First-principles data

When the gas-phase protolysis Hf(N(CH3)2)3Cp + CH3OH → Hf(N(CH3)2)3(CH3O) + CpH is calculated with PBE0-D3(BJ)//ωB97X-D3(BJ) (remark: the same calculation in ωB97M-V missed its lab check on activation energies; part of the path wasn't followed, so the barrier may be higher), the Δ‡H at 298 K (singlet PES, referenced to separated reactants) is 43.0 kJ/mol. We ran HSE on an N vacancy near the interface of Si₃N₄ on the polar faces of Al₀.₂₅Ga₀.₇₅N (5.3 Å into the amorphous Si3N4 from interface 2, the N face, (000-1), of Al0.25Ga0.75N against Si3N4, total charge +2, reaction: H in the N vacancy → the vacancy + H on a nearby anion) (remark: one path at one site in one model; a route with other bond changes is lower; not checked against measurements) and found that its forward reaction barrier is 1.77 eV. When polar orthorhombic (Pca21) HfO2 with S on 3.12% of the anion sites (stress-free, Hf32O62S2 cell, uniform polarization reversal with the polar and spacer layers swapping roles) is calculated with LDA (remark: not checked against measurements), the energy difference between the reversed and initial states at fixed dopant positions is 41.3 meV per formula unit and the spontaneous polarisation along c, taken as half the switched charge is 58.1 μC cm⁻². We ran HSE on interstitial H near the interface of pseudomorphic Ge on Si(001) (4.1 Å into the Si from interface 1, bonded to 2 Si at charge +1, bonded to 1 Si at charge -1) (remark: one site in one model; one charge is only metastable; this method missed its lab check; includes rebonding) and found that its mass-weighted distortion ΔQ (0/-1) is 5.2 amu^½ Å. We ran rev-vdW-DF2 on the reaction Rh(MeCp)(chd)* → Rh(MeCp)* + chd* on Rh(111) precovered with 10.2 H per nm² (1.57 nm² cell, chd: 1,3-cyclohexadiene) (remark: this method missed its lab check on clean surfaces' barriers; the saddle is mainly another motion than the bond's breaking) and found that its activation barrier relative to the adsorbed reactant is 1.40 eV. We ran RPBE on rescaled r2SCAN geometries on S at a vacancy trap on the O sublattice of IrO₂ (P4₂/mnm, tetragonal) (S with 3 Ir and 1 O neighbors) (remark: not checked against measurements) and found that its interstitial S–vacancy binding energy without zero-point correction (positive = attractive) is 5.13 eV and its energy released when the vacancy captures an interstitial S atom (positive if exothermic, with r²SCAN zero-point correction) is 5.14 eV. When the gas-phase abstraction SiH(N(CH3)2)3 + NH2 → SiH(N(CH2)(CH3))(N(CH3)2)2 + NH3 is calculated with transition-state theory with Eckart tunneling on ωB97M-V//ωB97X-D3(BJ), the log10 rate constant (cm3 molecule-1 s-1, 100 °C, high-P limit) is -14.8, the log10 rate constant (cm3 molecule-1 s-1, 200 °C, high-P limit) is -14.4, the log10 rate constant (cm3 molecule-1 s-1, 300 °C, high-P limit) is -14.2 and the log10 rate constant (cm3 molecule-1 s-1, 400 °C, high-P limit) is -13.9. When the gas-phase conversion of SiH₂Br₂ to SiH₃Br via protonolysis by H₂ with release of HBr is calculated with PW6B95-D3(BJ)//ωB97X-D3(BJ), the ΔH_rxn at 298 K is 77.4 kJ/mol. We ran PBEsol on HSE06 geometries on the La(Hf)-Nb(Hf) complex in m-HfO₂ (charge -1, spin 1/2, about C1 symmetry, nucleus: Nb with 7 O at 1.97 to 2.27 Å, part of the defect and with the most spin) (remark: transition-metal guests' couplings missed their lab check; the orbital term is left out, and may be large) and found that its anisotropic hyperfine constant b of ⁹³Nb (A∥ = a + 2b) is -90.1 MHz. When interstitial N paired with interstitial O in Co (Fm3̄m, cubic) (108-site supercell, N–O distance 4.30 Å, no shared host neighbors, N coordinated by 6 Co and O by 6 Co) is calculated with r²SCAN, the magnetic moment on the N atom is 0.03 μB and the magnetic moment on the O atom is 0.17 μB. We ran ωB97M-V//ωB97X-D3(BJ) on the gas-phase AlCl elimination from AlCl(NiPr₂)⁺ yielding rearranged NiPr₂⁺ (remark: not checked against measurements) and found that its energy of dissociation at 0 K is 0.17 eV. We ran r²SCAN on Ag occupying a Cu site at the coincidence-site-lattice Σ5 (310)[001] symmetric tilt boundary in θ-CuAl₂ (one impurity atom per 0.91 nm²) (remark: not checked against measurements) and found that its Δ(2γ_int) per solute atom in the Rice-Wang model, solute at its most stable site on either fracture surface (negative = embrittling) is -0.64 eV, its change in the Griffith work of interfacial separation due to the solute (most stable site on either fracture surface) is -0.11 J/m² and its surface binding energy of the solute with respect to a substitutional site in bulk CuAl₂, most stable site on either fracture surface, negative for binding is -0.73 eV. When the band of the rock of CH3 bonded to Si (2 modes per cell) at the reacting site after the step SiH3CH3(g) → SiH3* + CH3* (at the two atoms of one dimer (bare Si and bare Ge)) on (2×1) Si(001) with H termination everywhere else (slab model with a cell area of 2.4 nm²) is calculated with GGA-PBEsol (remark: not checked against measurements; the product may have lower forms), the IR intensity per cell from the dynamic dipole normal to the surface is 0.3 km/mol. When polar orthorhombic (Pca21) Hf₀.₅Zr₀.₅O₂ with Ba on 6.25% of the cation sites and W on 6.25% of the cation sites (at zero stress, single quasirandom Hf₁₄Zr₁₄Ba₂W₂O₆₄ supercell without domain walls, tensor axes: 1 long axis, 3 along P (P = 0 in fluorite)) is calculated with r²SCAN (remark: not checked against measurements), the clamped-film piezoelectric coefficient d33,f along c is -6.91 pm/V. When the Ni(Ga) defect in β-Ga₂O₃ (C2/m, monoclinic) (octahedrally coordinated Ga site, q = +1, defect density 1e20 cm⁻³, without phonon-carrier scattering, orientation-averaged) is calculated with PBEsol (partly with r2SCAN force constants) + T-matrix and Boltzmann transport (remark: the same calculation in r2SCAN missed its lab check on dopants that give free carriers; the defect's scattering is probably a little low; the change in the bonds probably reaches beyond the atoms calculated; probably a little high, from the phonon mesh), the lattice thermal conductivity reduction at room temperature is 6.7 % and the thermal resistivity increment ΔW (300 K) is 4.2 m K/kW. When the B(Ga)-Gaᵢ complex in wurtzite GaN (P6₃mc, hexagonal) (charge +1, Cs symmetry, local vibrational mode: the highest of 2, mainly a stretch of N-B) is calculated with r²SCAN, the proportion of the vibrational mode's kinetic energy localised on the boron of the defect is 0.62, the fraction of the mode's kinetic energy on one N atom 1.27 Å from the defect B atom is 0.38 and the vibration angle of the defect's B atom with respect to the c-axis is 68 degrees. We ran PBE0-D3(BJ) on r2SCAN+rVV10 geometries on the reaction Mg-O + HF → Mg-F + H-O of one molecule with one Mg-O bond in CaMgSi₂O₆ glass (at one 1.91 Å bond picked for a low product, with the attacked Mg bonded to 5 O, and the leaving O to 1 Si, 1 Mg and 1 Ca at angles of 98° and 123° to the bond) (remark: a learned potential made the glass; the molecule falls apart with no barrier; the attacked bond doesn't fully break) and found that its calculated zone-center band gap of the reacted supercell is 6.52 eV. We ran r²SCAN on Ag diffusion along the coincidence interface of Cu(111) with bcc Ta(110) (14:10 surface unit cells, twist angle 10.2°, in-plane strain in Ta of 3.1% and -2.7%) (remark: this method missed its lab check; an idealized interface) and found that its migration energy of the Ag–vacancy pair on Cu sites along [1̄01] is 1.11 eV and its migration energy of the Ag–vacancy pair on Cu sites along [12̄1] is 1.11 eV. We ran GGA-PBEsol on the band of the symmetric N-H stretch of NH2 bonded to Si (2 modes per cell) at the reacting site before the step N-H* + SiMe3(NMe2) → N-SiMe3* + HNMe2 on amorphous Si₃N₄ with 4.3 NH₂/nm² and 4.3 NH/nm² (slab model with a cell area of 1.2 nm²) (remark: not checked against measurements; one small patch, and a learned potential made the glass) and found that its IR intensity per cell from the dynamic dipole normal to the surface is 5.6 km/mol. When gallium-substituted rock-salt MgO with 2 Mg vacancies, 4 Ga for Mg per 16 formula units (lowest-energy configuration found, zero stress, space group C2/m, pseudocubic axes with a ≤ b ≤ c) is calculated with GGA-PBEsol (remark: not checked against measurements), the cell length a is 4.188 angstrom, the unit-cell dimension b is 4.200 angstrom, the lattice constant c is 4.222 angstrom, the cell volume divided by the number of formula units is 18.56 Å^3 and the max. cell-angle deviation from 90° is 0.2 degrees. When the Coᵢ defect in wurtzite AlN (P6₃mc, hexagonal) (defects of charge -1, no scattering by free electrons or holes, mean over crystal directions) is calculated with PBEsol (partly with r2SCAN force constants) + T-matrix and Boltzmann transport (remark: the same calculation in r2SCAN missed its lab check on dopants that give free carriers; the defect's scattering is probably a little low; from a small supercell, whose images affect the defect strongly), the defect density threshold for 10% suppression of κ_ph at room temperature is 3.9e+18 cm⁻³ and the defect density threshold for 50% suppression of κ_ph at room temperature is 5.6e+19 cm⁻³. When the Hf(La)-Oᵢ complex in hexagonal La₂O₃ (P3̄m1, trigonal) (charge +1, at a 6-fold site of O, C1 symmetry, local vibrational mode: the only one found about its light atoms, mainly a stretch of O-O) is calculated with RPBE at r2SCAN's lattice (remark: its lab check passed, but had no case like this), the ω_harm is 866 1/cm. When the aqueous-phase attack of the H₂F₃⁻ ion that cleaves the Si–N bond of Si(NHSiH₃)(NH₂)₂-NHSiH₃ (a cluster representing silicon nitride) (with 3 extra explicit water molecules and 1 M etchant, via an associative route) is calculated with ωB97M-V/C-PCM//B3LYP-D4 (remark: this method missed its lab check), the Gibbs energy ΔG at 25 °C of the third intermediate (an adduct) referenced to infinitely separated reactants is -46.3 kJ/mol, the ΔG_IM4 relative to the sum of the isolated reactants (adduct, T = 25 °C) is -19.5 kJ/mol, the free energy ΔG at 25 °C of transition state 5 (transfer of hydrogen) relative to the free reactants is -5.1 kJ/mol, the Gibbs energy change from the separated reactants to the fifth intermediate (adduct) at 25 °C is -19.0 kJ/mol, the free-energy change at 25 °C on going from the separated reactants to the sixth transition state (cleavage of the Si-N bond) is -12.3 kJ/mol and the ΔG_PC relative to isolated reactants (T = 25 °C) is -58.5 kJ/mol. When a parallel bilayer of Bi2Te3 in AbCaB BcAbC stacking (bottom-up stacking notation, uppercase anions) is calculated with rev-vdW-DF2 (remark: not checked against measurements; sensitive to the choice of valence shells), the energy relative to AbCaB CaBcA stacking is 166.86 meV per unit cell and the distance from the top atomic plane of the lower layer to the bottom atomic plane of the upper layer is 3.852 angstrom. When the reaction OH* + AcOH → OAc* + H2O (surface group's replacement) on hydroxylated wurtzite ZnO(0001), OH_br density = 5.6 nm⁻² (br = bridging) (1.08 nm² simulation cell) is calculated with r2SCAN+rVV10 (remark: not checked against measurements; the polar slab has an unscreened field; the product isn't quite the equation's), the overall reaction energy, from separated reactants to separated products is -0.95 eV, the reaction energy excluding product desorption (separated reactants to adsorbed products) is -2.14 eV and the ΔE_des of the gaseous product is 1.19 eV. We ran ωB97X-D3(BJ) on the reactant complex of the gas-phase protolysis Rh(C2H4)2(acac) + PH3 → Rh(C2H4)2(PH2) + Hacac (singlet; Hacac: acetylacetone (enol), acac: acetylacetonate) and found that its r(H–O) for the bond made in the reaction is 2.93 angstrom and its H-O MBO (bond formed on reaction) is 0.00. We ran GGA-PBEsol on an isolated Al adatom on Pt(111) under 3% biaxial tensile strain and found that its minimum adatom–Pt distance at the TS of the lowest-barrier hop is 2.33 angstrom, its perpendicular height at the transition state for the most favourable hop, referenced to the clean surface's highest atom is 1.62 angstrom, its Bader charge at the transition state of the lowest-barrier hop is 1.47 e and its absolute Hirshfeld spin moment of the adatom at the saddle point of the easiest hop is 0.00 μB. We ran HSE06-D3(BJ)//r2SCAN+rVV10 on the reaction SiH4(g) + NH2* → NH(SiH3)* + H2(g) (exchange with a surface group; the molecule's Si atom gives one of its own H atoms to the leaving group, and takes the surface's) at a surface In atom on otherwise uncovered (101̄0) surface of InN (neighbouring N capped by H, 1.61 nm² simulation cell) (remark: not checked against measurements; the surface rearranged as it relaxed) and found that its overall reaction energy, from separated reactants to separated products is -0.57 eV. We ran r2SCAN+rVV10 on a Mg atom (bonded to 6 C, and to 2 F of the surface) of intact adsorbed MgCp2 on amorphous Al2O3 with 7.2 F per nm² (coverage 0.90 per nm²) (remark: one small patch, and a learned potential made the glass; the surface is metastable, as it has a lower form; partly dissociated, with a bond stretched by over 18%; a bond of the surface opens) and found that its shortest Mg-C bond distance is 2.32 angstrom, its d_max(Mg–C) is 2.42 angstrom, its shortest Mg–F bond length to the surface is 1.96 angstrom, its longest Mg–F bond length to the surface is 1.97 angstrom and its height h above the top non-H atom of the adsorbate-free slab is 0.8 angstrom. We ran r2SCAN+rVV10//rev-vdW-DF2 on the bond scission of adsorbed SiI₂CH₃ that gives CH₃* and SiI₂* on the Si-terminated (110) surface of Mo₅Si₃ (remark: the same calculation in rev-vdW-DF2 missed its lab check) and found that its activation barrier relative to the adsorbed reactant is 1.20 eV. We ran binary-encounter-Bethe (BEB) theory on G0W0 levels//ωB97X-D3(BJ) on gaseous Ga(allyl) (name: (allyl)gallium) (remark: not checked against measurements) and found that its total ionisation cross section σ_ion for 8 eV electrons is 0.0213 Å², its total ionisation cross section σ_ion for 10 eV electrons is 0.703 Å², its total ionisation cross section σ_ion for 12 eV electrons is 1.55 Å², its total ionisation cross section σ_ion for 15 eV electrons is 3.00 Å², its total ionisation cross section σ_ion for 20 eV electrons is 5.60 Å² and its total ionisation cross section σ_ion for 30 eV electrons is 9.08 Å². When the Hᵢ defect in zinc-blende AlAs (overall spin moment 0 μB when the defect charge is +1, 1 μB when it is 0) is calculated with HISS + one-dimensional multiphonon theory with HSE06 coupling (remark: one charge is never the lowest (negative U); one vibration describes it poorly; from an extrapolated curve; such values missed their lab check badly, and real capture can be far faster), the direct NMP electron capture cross section, 300 K, charge state +1 is 9e-15 cm².